alpha-MoTe2, As substituting for Te (AsTe), chemical potentials referenced to the elemental phases; r2SCAN+rVV10 with HSE06 band edges (remark: not checked against measurements); defect formation enthalpy with the Fermi energy at midgap: 0.59 eV; equilibrium charge state for a mid-gap Fermi level: -1 e
InN, Co substituting for In (CoIn), chemical potentials referenced to the elemental phases; HSE (remark: an unsure finite-size correction; a hybrid suits this metal reservoir poorly; not checked against measurements); defect formation enthalpy with the Fermi energy at midgap: 1.09 eV; equilibrium charge state for a mid-gap Fermi level: 0.00 e; formation energy at the VBM for charge state +1: 1.01 eV; formation energy at the VBM for charge state 0: 1.09 eV
α-Ga2O3, In substituting for Ga (InGa), chemical potentials referenced to the elemental phases; rev-vdW-DF2 with HSE06 band edges (remark: not checked against measurements); defect formation enthalpy with the Fermi energy at midgap: 1.41 eV; equilibrium charge state for a mid-gap Fermi level: 0.00 e
trigonal Te (P3_121), Ti at an interstitial site (Ti_i), chemical potentials referenced to the elemental phases; rev-vdW-DF2 with HSE06 band edges (remark: an unsure finite-size correction; a lower state may be missing; not checked against measurements); defect formation enthalpy with the Fermi energy at midgap: -0.28 eV; equilibrium charge state for a mid-gap Fermi level: 2 e
ZnInGaO4 (R3m), Er on Ga's site, with the pure elements as reservoirs; r2SCAN with HSE06 band edges (remark: the guest's 4f shell is frozen; not checked against measurements); defect formation enthalpy with the Fermi energy at midgap: -3.16 eV; equilibrium charge state for a mid-gap Fermi level: 0.00 e
tetragonal MgF2, Mo substituting for Mg (MoMg), chemical potentials referenced to the elemental phases; r2SCAN with HSE06 band edges (remark: not checked against measurements); defect formation enthalpy with the Fermi energy at midgap: 4.74 eV; equilibrium charge state for a mid-gap Fermi level: 1 e
rutile (TiO2), Sr substituting for Ti (SrTi), chemical potentials referenced to the elemental phases; rev-vdW-DF2 with HSE06 band edges (remark: not converged with the cell's size; not checked against measurements); defect formation enthalpy with the Fermi energy at midgap: 4.44 eV; equilibrium charge state for a mid-gap Fermi level: -2 e
ferroelectric LiNbO3, P substituting for Nb (PNb), chemical potentials referenced to the elemental phases; r2SCAN with HSE06 band edges (remark: not checked against measurements); defect formation enthalpy with the Fermi energy at midgap: 3.71 eV; equilibrium charge state for a mid-gap Fermi level: 0.00 e
ZrO2 (P42/nmc), N on O's site, with the pure elements as reservoirs; rev-vdW-DF2 with HSE06 band edges (remark: not checked against measurements); defect formation enthalpy with the Fermi energy at midgap: 4.36 eV; equilibrium charge state for a mid-gap Fermi level: -1 e
rhombohedral Bi2Te3, Cu substituting for Bi (CuBi), chemical potentials referenced to the elemental phases; rev-vdW-DF2 with HSE06 band edges (remark: not checked against measurements); defect formation enthalpy with the Fermi energy at midgap: 1.15 eV; equilibrium charge state for a mid-gap Fermi level: -2 e
HfSiO4 (I41/amd), H on O's site, with the pure elements as reservoirs; r2SCAN with HSE06 band edges (remark: not checked against measurements); defect formation enthalpy with the Fermi energy at midgap: 5.02 eV; equilibrium charge state for a mid-gap Fermi level: 1 e
ferroelectric LiTaO3 (R3c), Na on Li's site, with the pure elements as reservoirs; HSE (remark: not checked against measurements); defect formation enthalpy with the Fermi energy at midgap: 0.82 eV; equilibrium charge state for a mid-gap Fermi level: 0.00 e; formation energy at the VBM for charge state 0: 0.82 eV
Pb2ZrTiO6 (R3m), Sb on Zr's site, with the pure elements as reservoirs; rev-vdW-DF2 with HSE06 band edges (remark: not checked against measurements); defect formation enthalpy with the Fermi energy at midgap: 6.35 eV; equilibrium charge state for a mid-gap Fermi level: 1 e
A-La2O3, As substituting for La (AsLa), chemical potentials referenced to the elemental phases; r2SCAN with HSE06 band edges (remark: not checked against measurements); defect formation enthalpy with the Fermi energy at midgap: 6.31 eV; equilibrium charge state for a mid-gap Fermi level: 0.00 e
B-Nb2O5 (C2/c), interstitial Ru, with the pure elements as reservoirs; r2SCAN with HSE06 band edges (remark: a lower state may be missing; not checked against measurements); defect formation enthalpy with the Fermi energy at midgap: -0.92 eV; equilibrium charge state for a mid-gap Fermi level: 3 e
3R-MoS2 (R3m), Co on Mo's site, with the pure elements as reservoirs; HSE (remark: a hybrid suits this metal reservoir poorly; not checked against measurements); defect formation enthalpy with the Fermi energy at midgap: 3.99 eV; equilibrium charge state for a mid-gap Fermi level: -1 e; formation energy at the VBM for charge state 0: 4.28 eV; formation energy at the VBM for charge state -1: 4.66 eV; formation energy at the VBM for charge state -2: 5.50 eV
rutile GeO2, Si substituting for Ge (SiGe), chemical potentials referenced to the elemental phases; r2SCAN with HSE06 band edges (remark: not checked against measurements); defect formation enthalpy with the Fermi energy at midgap: -2.91 eV; equilibrium charge state for a mid-gap Fermi level: 0.00 e
4H-SiC (P6_3mc), Hf substituting for C (HfC), Wyckoff position 2b, coordinated by 4 Si at an average distance of 1.88 Å, chemical potentials referenced to the elemental phases (Δμi = 0); rev-vdW-DF2 with HSE06 band edges (remark: not converged with the cell's size; not checked against measurements); defect formation enthalpy with the Fermi energy at midgap: 8.44 eV; equilibrium charge state for a mid-gap Fermi level: 2 e
Ge, substitutional F dopant (FGe), chemical potentials referenced to the elemental phases; rev-vdW-DF2 with HSE06 band edges (remark: an unsure finite-size correction; not converged with the cell's size; not checked against measurements); defect formation enthalpy with the Fermi energy at midgap: -1.05 eV; equilibrium charge state for a mid-gap Fermi level: -1 e
MgO, Al substituting for Mg (AlMg), chemical potentials referenced to the elemental phases; r2SCAN with HSE06 band edges (remark: not checked against measurements); defect formation enthalpy with the Fermi energy at midgap: -0.43 eV; equilibrium charge state for a mid-gap Fermi level: 1 e
B-Ta2O5, P substituting for Ta (PTa), chemical potentials referenced to the elemental phases; HSE (remark: a hybrid suits this metal reservoir poorly; not checked against measurements); defect formation enthalpy with the Fermi energy at midgap: 3.73 eV; equilibrium charge state for a mid-gap Fermi level: 0.00 e; formation energy at the VBM for charge state 0: 3.73 eV; formation energy at the VBM for charge state -2: 12.39 eV
InAs, Fe substituting for In (FeIn), chemical potentials referenced to the elemental phases; r2SCAN+rVV10 with HSE06 band edges (remark: not checked against measurements); defect formation enthalpy with the Fermi energy at midgap: 1.52 eV; equilibrium charge state for a mid-gap Fermi level: 0.00 e
α-quartz SiO2, Y substituting for Si (YSi), chemical potentials referenced to the elemental phases; HSE (remark: a hybrid suits this metal reservoir poorly; not checked against measurements); defect formation enthalpy with the Fermi energy at midgap: 0.96 eV; formation energy at the VBM for charge state -1: 4.87 eV
o-HfO2 (Pca2_1), Cu at an interstitial site (Cu_i), chemical potentials referenced to the elemental phases; r2SCAN with HSE06 band edges (remark: a lower state may be missing; not checked against measurements); defect formation enthalpy with the Fermi energy at midgap: 3.66 eV; equilibrium charge state for a mid-gap Fermi level: 1 e